Simulation summary

Calculations on a rutile-type TiO<sub>2</sub>–GeO<sub>2</sub> superlattice with (001) interfaces (layers alternately 2 and 1 cation planes thick, stress-free, space group P21/c, a ≤ b in the ideal rutile setting, mechanically clamped single-domain response at 0 K) with r2SCAN+rVV10 with PBEsol's Born charges and ε∞ (remark: this method missed its lab check; undoped rutile TiO2 comes out much too soft) yield an orientationally averaged static dielectric constant of 61.7, an out-of-plane static dielectric constant of 54.0, a static κ along the a axis of 65.3, an ε<sub>b</sub>(0) of 65.9 and a zero-frequency relative permittivity for E ∥ c of 54.0. With LDA, we obtain for polar orthorhombic (Pca21) Hf<sub>0.5</sub>Zr<sub>0.5</sub>O<sub>2</sub> with Sr on 3.12% of the cation sites and compensating vacancies on 1.56% of the O sites ((001) epitaxial film, -1% biaxial strain, alloy modeled by one Zr<sub>16</sub>Hf<sub>15</sub>SrO<sub>63</sub> SQS) (remark: not checked against measurements) an average low-frequency dielectric constant at constant strain of 22.3, a κ along the surface normal of the film (static, fixed strain) of 24.0, a one third of the trace of the optical dielectric tensor of 5.28, an ε<sub>a</sub> at fixed strain (static, long axis) of 19.6, an ε<sub>22</sub>(0), electronic plus ionic, at fixed strain of 23.4 and an ε<sub>c</sub> at fixed strain (static, polar axis) of 24.0. Calculations on polar orthorhombic (Pca21) ZrO<sub>2</sub> with Sn on 3.12% of the cation sites (zero external stress, random alloy modelled by one Zr<sub>31</sub>SnO<sub>64</sub> SQS) with r²SCAN yield an average low-frequency dielectric constant at constant strain of 25.9, an ε<sub>a</sub> at fixed strain (static, long axis) of 21.5, an ε<sub>22</sub>(0), electronic plus ionic, at fixed strain of 27.9 and an ε<sub>c</sub> at fixed strain (static, polar axis) of 28.2. With r²SCAN, we obtain for tetragonal (P42/nmc) HfO2 with Y on 6.25% of the cation sites and compensating vacancies on 1.56% of the O sites (clamped to the polar phase's (001) plane at 0% biaxial strain, in its own lowest orientation, one quasi-random Hf30Y2O63 cell) (remark: the same calculation in r2SCAN+rVV10 missed its lab check; the tetragonal cell is distorted, and is tetragonal only on average; linear only in small fields) an average low-frequency dielectric constant at constant strain of 30.3, a strain-clamped static relative permittivity normal to the film, fourfold axis perpendicular to the film normal of 33.1, a minimum principal static dielectric constant (clamped, constant strain) of 20.5, an intermediate principal static dielectric constant (strain-clamped) of 29.4 and a greatest principal value of the static relative permittivity tensor at zero strain change of 40.9. With r²SCAN, we obtain for Ga/Nb co-doped tetragonal ZrO<sub>2</sub> (P42/nmc) with 6.25% Ga and 6.25% Nb on the cation sites (zero external stress, random alloy modelled by one Zr<sub>28</sub>Ga<sub>2</sub>Nb<sub>2</sub>O<sub>64</sub> SQS) (remark: the same calculation in r2SCAN+rVV10 missed its lab check; the tetragonal cell is distorted, and is tetragonal only on average; the cell is held, and may deform if free) an average low-frequency dielectric constant at constant strain of 50.7, a minimum principal static dielectric constant (clamped, constant strain) of 17.8, an intermediate principal static dielectric constant (strain-clamped) of 56.0 and a greatest principal value of the static relative permittivity tensor at zero strain change of 78.2. With LDA, we obtain for polar orthorhombic (Pca21) ZrO2 with Sr on 3.12% of the cation sites and W on 3.12% of the cation sites (stress-free, one quasi-random Zr30SrWO64 cell) an average low-frequency dielectric constant at constant strain of 25.6, an ε<sub>a</sub> at fixed strain (static, long axis) of 22.1, an ε<sub>22</sub>(0), electronic plus ionic, at fixed strain of 27.8 and an ε<sub>c</sub> at fixed strain (static, polar axis) of 26.8. Calculations on polar orthorhombic (Pca21) HfO2 with Ba on 3.12% of the cation sites and compensating vacancies on 1.56% of the O sites (stress-free, one quasi-random Hf31BaO63 cell) with LDA yield an average low-frequency dielectric constant at constant strain of 21.4, an ε<sub>a</sub> at fixed strain (static, long axis) of 19.4, an ε<sub>22</sub>(0), electronic plus ionic, at fixed strain of 22.9 and an ε<sub>c</sub> at fixed strain (static, polar axis) of 21.9. With LDA, we obtain for vacancy-compensated Dy-doped ZrO<sub>2</sub> (monoclinic, P21/c) with 12.5% Dy on cation sites and 3.12% vacancies on O sites (zero external stress, random alloy modelled by one Zr<sub>28</sub>Dy<sub>4</sub>O<sub>62</sub> SQS) an average low-frequency dielectric constant at constant strain of 19.1, a minimum principal static dielectric constant (clamped, constant strain) of 16.4, an intermediate principal static dielectric constant (strain-clamped) of 19.5 and a greatest principal value of the static relative permittivity tensor at zero strain change of 21.3. With LDA, we obtain for polar orthorhombic (Pca21) ZrO<sub>2</sub> with Sn on 12.5% of the cation sites (zero external stress, random alloy modelled by one Zr<sub>28</sub>Sn<sub>4</sub>O<sub>64</sub> SQS) an average low-frequency dielectric constant at constant strain of 24.3, an ε<sub>a</sub> at fixed strain (static, long axis) of 20.4, an ε<sub>22</sub>(0), electronic plus ionic, at fixed strain of 25.8 and an ε<sub>c</sub> at fixed strain (static, polar axis) of 26.6. With r2SCAN+rVV10 with PBEsol's Born charges and ε∞, we obtain for TiO<sub>2</sub> (rutile) ((101) film strained 25% of the way to the lattice of IrO2, space group P21/c, the ideal rutile cell's axes, single domain at 0 K and fixed strain) (remark: this method missed its lab check; functionals disagree over twofold along one direction; undoped rutile TiO2 comes out much too soft) an orientationally averaged static dielectric constant of 300, a static out-of-plane permittivity of 371, a static κ along the a axis of 267, an ε<sub>b</sub>(0) of 234 and a zero-frequency relative permittivity for E ∥ c of 398. Calculations on anatase TiO2 with 1 Si for Ti in 8 formula units (stress-free, space group P-42m, the ideal anatase cell's axes a ≤ b, single domain at 0 K and fixed strain) with LDA (remark: the same calculation in r2SCAN+rVV10 missed its lab check) yield an orientationally averaged static dielectric constant of 34.2, a static κ along the a axis of 39.4, an ε<sub>b</sub>(0) of 39.4 and a zero-frequency relative permittivity for E ∥ c of 23.8. With LDA, we obtain for Na/F co-doped SrTiO<sub>3</sub> perovskite (1 Na replacing Sr and 1 F replacing O per 8 f.u.) (lowest-energy config. found, zero-stress cell, s.g. Cm, pc axes a ≤ b ≤ c, monodomain, const. strain, 0 K) (remark: the same calculation in r2SCAN+rVV10 missed its lab check; a very soft mode makes the permittivity uncertain along one axis; functionals disagree over twofold along one direction; the cell is polar, so this may be a frozen ferroelectric's response; omits the quantum motion that keeps real SrTiO3 non-polar) an orientationally averaged static dielectric constant of 329, a static κ along the a axis of 670, an ε<sub>b</sub>(0) of 159 and a zero-frequency relative permittivity for E ∥ c of 159.